First-principles data

trigonal Rb2PdC2 (P-3m1), (11-20) surface, t_film = 8.0 Å
functional: r2SCAN meta-GGA
VBM depth below vacuum: 2.63 eV